Calculated properties

Ag2GaBO4 (I-4)
functional: LDA
remark: doubtful
hole effective mass m$_h$* harmonically averaged over directions: 2.852 m_0